Computed values

| Formula | System | Theory | Remark | Result |
|---|---|---|---|---|
| the reaction RhCl(CO)2* → Rh(CO)2* + Cl* on Rh(111) precovered with 6.0 O per nm² | 1.01 nm² cell | harmonic transition-state theory on optB88-vdW//rev-vdW-DF2 | the same calculation in rev-vdW-DF2 missed its lab check on clean surfaces' barriers; the barrier may be too high, as the path starts above the reactants' lowest state; the layer rearranges into a higher form than its reference, and a lower one may exist; may be too fast, as any rise to the separated fragments isn't counted | base-10 logarithm of the forward reaction rate constant in s⁻¹ at 200 °C 5.4; base-10 logarithm of the forward reaction rate constant in s⁻¹ at 300 °C 6.7; base-10 logarithm of the forward reaction rate constant in s⁻¹ at 400 °C 7.7; log10 of the reactive sticking probability at 300 °C, assuming no blocking by the layer 0.0 |
| H-elimination step cyclo[CH(CH₂CH₃)CH₂CH₂CH₂CH₂]* → cyclo[C(CH₂CH₃)CH₂CH₂CH₂CH₂]* + H* on a NiAl(110) slab with Al/Ni termination | - | harmonic transition-state theory on rev-vdW-DF2 | this method missed its lab check on barriers; the barrier may be too low, as DFT didn't follow the whole path | base-10 logarithm of the forward reaction rate constant in s⁻¹ at 200 °C -1.5; base-10 logarithm of the forward reaction rate constant in s⁻¹ at 300 °C 0.9; base-10 logarithm of the forward reaction rate constant in s⁻¹ at 400 °C 2.6; log10 of the backward rate constant in site⁻¹ s⁻¹ at 300 °C and unit coverages 8.3; log10 of the reaction probability per gas-surface collision at 300 °C -11.1 |
| surface decomposition of SiCl₃* to SiCl₂* + Cl* on the Si termination of Mo₃Si(110) | - | harmonic transition-state theory on optB88-vdW//rev-vdW-DF2 | the same calculation in rev-vdW-DF2 missed its lab check on barriers | base-10 logarithm of the forward reaction rate constant in s⁻¹ at 200 °C 9.3; base-10 logarithm of the forward reaction rate constant in s⁻¹ at 300 °C 10.0; base-10 logarithm of the forward reaction rate constant in s⁻¹ at 400 °C 10.4; log10 of the backward rate constant in site⁻¹ s⁻¹ at 300 °C and unit coverages 11.0 |
| reaction MoH2(cyclo[CCHCHCHCH])(Cp)* → MoH2(Cp)* + cyclo[CCHCHCHCH]* on Mo(111) | - | harmonic transition-state theory on rev-vdW-DF2 | this method missed its lab check on barriers | base-10 logarithm of the forward reaction rate constant in s⁻¹ at 200 °C 7.3; base-10 logarithm of the forward reaction rate constant in s⁻¹ at 300 °C 8.3; base-10 logarithm of the forward reaction rate constant in s⁻¹ at 400 °C 9.0; log10 of the backward rate constant in site⁻¹ s⁻¹ at 300 °C and unit coverages 6.0 |
| the reaction Ta(CH3OH)(NH2)* → Ta(NH2)* + CH3OH* on N-terminated ε-TaN(10-11) | - | harmonic transition-state theory on rev-vdW-DF2 | this method missed its lab check on barriers | base-10 logarithm of the forward reaction rate constant in s⁻¹ at 200 °C 6.3; base-10 logarithm of the forward reaction rate constant in s⁻¹ at 300 °C 7.7; base-10 logarithm of the forward reaction rate constant in s⁻¹ at 400 °C 8.6; log10 of the backward rate constant in site⁻¹ s⁻¹ at 300 °C and unit coverages 6.6 |
| surface decomposition of AlBr₂* to AlBr* + Br* on the Al termination of Al₃Ti(110) | - | harmonic transition-state theory on RPBE//rev-vdW-DF2 | - | base-10 logarithm of the forward reaction rate constant in s⁻¹ at 200 °C 9.4; base-10 logarithm of the forward reaction rate constant in s⁻¹ at 300 °C 10.0; base-10 logarithm of the forward reaction rate constant in s⁻¹ at 400 °C 10.4; log10 of the backward rate constant in site⁻¹ s⁻¹ at 300 °C and unit coverages 11.8 |
| elementary step CCHCH(O)CHCHC* + * → CCHCHC(O)CHC* + H* on Ru(10-15) | - | harmonic transition-state theory on optB88-vdW//rev-vdW-DF2 | the same calculation in rev-vdW-DF2 missed its lab check on barriers | base-10 logarithm of the forward reaction rate constant in s⁻¹ at 200 °C 4.4; base-10 logarithm of the forward reaction rate constant in s⁻¹ at 300 °C 6.0; base-10 logarithm of the forward reaction rate constant in s⁻¹ at 400 °C 7.2; log10 of the backward rate constant in site⁻¹ s⁻¹ at 300 °C and unit coverages -1.4 |
| reaction AlH(N(CH3)2)2* → AlH(N(CH3)2)* + N(CH3)2* on Al-terminated θ-CuAl2(001) | - | harmonic transition-state theory on RPBE//rev-vdW-DF2 | - | base-10 logarithm of the forward reaction rate constant in s⁻¹ at 200 °C 9.5; base-10 logarithm of the forward reaction rate constant in s⁻¹ at 300 °C 10.2; base-10 logarithm of the forward reaction rate constant in s⁻¹ at 400 °C 10.7; log10 of the backward rate constant in site⁻¹ s⁻¹ at 300 °C and unit coverages 10.1; log10 of the reaction probability per gas-surface collision at 300 °C -0.1 |
| reaction Mo(C6H6)2* → Mo(cyclo[CCHCHCHCHCH])(C6H6)* + H* on Mo/N-terminated β-Mo2N(001) | - | harmonic transition-state theory on r²SCAN+rVV10//rev-vdW-DF2 | the same calculation in rev-vdW-DF2 missed its lab check on barriers | base-10 logarithm of the forward reaction rate constant in s⁻¹ at 200 °C 11.1; base-10 logarithm of the forward reaction rate constant in s⁻¹ at 300 °C 11.5; base-10 logarithm of the forward reaction rate constant in s⁻¹ at 400 °C 11.7; log10 of the backward rate constant in site⁻¹ s⁻¹ at 300 °C and unit coverages -18.3; log10 of the reaction probability per gas-surface collision at 300 °C 0.0 |
| PF₂* dissociation to PF* + F* over the Ru/Si-terminated CsCl-type RuSi(110) slab | - | harmonic transition-state theory on r²SCAN+rVV10//rev-vdW-DF2 | the same calculation in rev-vdW-DF2 missed its lab check on barriers | base-10 logarithm of the forward reaction rate constant in s⁻¹ at 200 °C 3.2; base-10 logarithm of the forward reaction rate constant in s⁻¹ at 300 °C 4.9; base-10 logarithm of the forward reaction rate constant in s⁻¹ at 400 °C 6.1; log10 of the backward rate constant in site⁻¹ s⁻¹ at 300 °C and unit coverages 6.5 |
| CH₃CH(CH₃)O* → CH₃C(CH₃)O* + H* on C49 TiSi₂(021) (Si-terminated, a < c < b setting) | - | harmonic transition-state theory on optB88-vdW//rev-vdW-DF2 | the same calculation in rev-vdW-DF2 missed its lab check on barriers | base-10 logarithm of the forward reaction rate constant in s⁻¹ at 200 °C -2.4; base-10 logarithm of the forward reaction rate constant in s⁻¹ at 300 °C 0.3; base-10 logarithm of the forward reaction rate constant in s⁻¹ at 400 °C 2.3 |
| SiH₃SiH₂SiH₂* dissociation to SiH₂SiH₂* + SiH₃* on Mo₅Si₃(110)-Si | - | harmonic transition-state theory on optB88-vdW//rev-vdW-DF2 | the same calculation in rev-vdW-DF2 missed its lab check on barriers; a bond is so stretched that an adsorbate may be little more than its pieces | base-10 logarithm of the forward reaction rate constant in s⁻¹ at 200 °C 10.7; base-10 logarithm of the forward reaction rate constant in s⁻¹ at 300 °C 11.0; base-10 logarithm of the forward reaction rate constant in s⁻¹ at 400 °C 11.2 |
| Ir(CH₂CHCH₂)₃* + O* -> Ir(CH₂CHCH₂)₂(CH₂CCH₂)* + OH* on Ir (111) | - | harmonic transition-state theory on r²SCAN+rVV10//rev-vdW-DF2 | the same calculation in rev-vdW-DF2 missed its lab check on barriers; a lower path, on which other bonds change too, may exist | log10 of the forward rate coefficient in s⁻¹ per surface site at 200 °C, for unit coverages of the reactants 1.1; log10 of the forward rate coefficient in s⁻¹ per surface site at 300 °C, for unit coverages of the reactants 3.2; log10 of the forward rate coefficient in s⁻¹ per surface site at 400 °C, for unit coverages of the reactants 4.7; log10 of the backward rate constant in site⁻¹ s⁻¹ at 300 °C and unit coverages -21.6 |
| cleavage of SiI₃CH₂CHCH₂* into CH₂CHCH₂* and SiI₃* on MnP-type RhSi(011) terminated by Si (axis convention b < a < c) | - | harmonic transition-state theory on rev-vdW-DF2 | this method missed its lab check on barriers; a reactant or product has no intact minimum | base-10 logarithm of the forward reaction rate constant in s⁻¹ at 200 °C 4.7; base-10 logarithm of the forward reaction rate constant in s⁻¹ at 300 °C 6.4; base-10 logarithm of the forward reaction rate constant in s⁻¹ at 400 °C 7.5; log10 of the reaction probability per gas-surface collision at 300 °C -1.0 |
| the reaction CH3CO* → CH3C* + O* on W(110) | - | harmonic transition-state theory on r²SCAN+rVV10//rev-vdW-DF2 | the same calculation in rev-vdW-DF2 missed its lab check on barriers | base-10 logarithm of the forward reaction rate constant in s⁻¹ at 200 °C 11.7; base-10 logarithm of the forward reaction rate constant in s⁻¹ at 300 °C 12.0; base-10 logarithm of the forward reaction rate constant in s⁻¹ at 400 °C 12.2; log10 of the backward rate constant in site⁻¹ s⁻¹ at 300 °C and unit coverages -6.5 |
| surface decomposition of AlClI₃* to AlClI₂* + I* on the Al termination of Al₃Ta(110) | - | harmonic transition-state theory on optB88-vdW//rev-vdW-DF2 | the same calculation in rev-vdW-DF2 missed its lab check on barriers; a bond is so stretched that an adsorbate may be little more than its pieces | base-10 logarithm of the forward reaction rate constant in s⁻¹ at 200 °C 12.0; base-10 logarithm of the forward reaction rate constant in s⁻¹ at 300 °C 12.0; base-10 logarithm of the forward reaction rate constant in s⁻¹ at 400 °C 12.0 |